PBEsol on r2SCAN+rVV10 geometries predicts that a free-standing (011) film of 8 cation layers cut from polar orthorhombic (Pca21) Hf0.5Zr0.5O2 (polar axis c, Hf and Zr in alternate planes, in-plane lattice relaxed, with areas as cut, bare, faces named by its polarization as cut) (remark: not checked against measurements) has a ΔE_bulk of the parent phase relative to the m-phase (P21/c) of 55.2 meV per cation.